Calculated properties

Crystal  Symmetry  Case  Functional  Remark  Result
Ti2CdC MAX phase  -  neutral oxygen at an interstitial site, 32-atom host supercell  r2SCAN+rVV10  -  near-Fermi-level density of states (DOS, window half-width ≈ 0.4 eV) 0.555 states/eV per atom
L12 Ni3Sn  Pm-3m  Zr substituting for Sn, 1 in 8  AM05  -  near-Fermi-level density of states (DOS, window half-width ≈ 0.4 eV) 0.803 states/eV per atom
TaMoSe3Te  Pmm2  -  optB88-vdW  doubtful: the cell's symmetry or starting geometry may have kept it from a lower structure  near-Fermi-level density of states (DOS, window half-width ≈ 0.4 eV) 0.640 states/eV per atom
MoNi7  P-6m2  neutral nickel vacancy (site 1 of 3), 24-atom host supercell  DFT (r2SCAN)  -  near-Fermi-level density of states (DOS, window half-width ≈ 0.4 eV) 1.323 states/eV per atom
211 MAX phase V2AlC  -  -  DFT (r2SCAN)  -  near-Fermi-level density of states (DOS, window half-width ≈ 0.4 eV) 0.526 states/eV per atom
Ga2Al6N5P3  Cm  -  DFT (r2SCAN)  -  near-Fermi-level density of states (DOS, window half-width ≈ 0.4 eV) 0.062 states/eV per atom
Ba3ScBi2O9  P-3m1  -  hybrid DFT (HSE06)  -  near-Fermi-level density of states (DOS, window half-width ≈ 0.4 eV) 0.083 states/eV per atom
RhCu5  Cmmm  -  DFT (PBEsol)  -  near-Fermi-level density of states (DOS, window half-width ≈ 0.4 eV) 0.570 states/eV per atom
MgPd14In  P4/mmm  neutral hydrogen at an interstitial site, 32-atom host supercell  MS-PBEl  -  near-Fermi-level density of states (DOS, window half-width ≈ 0.4 eV) 1.127 states/eV per atom
MgNiIn5  P4/mmm  magnesium-site silver, 1 out of 4  WC  -  near-Fermi-level density of states (DOS, window half-width ≈ 0.4 eV) 0.439 states/eV per atom
TaNb7N4  P3m1  -  SG4  -  near-Fermi-level density of states (DOS, window half-width ≈ 0.4 eV) 0.428 states/eV per atom
Fe6AlGe  P4/mmm  germanium-site zinc, 1 out of 4  DFT (PBEsol)  -  near-Fermi-level density of states (DOS, window half-width ≈ 0.4 eV) 0.684 states/eV per atom; degree of spin polarisation around EF -26.64 %; net magnetic moment of the simulation cell (spin only) 53.99 μ_B; largest single-site spin moment (m_max) 2.329 μ_B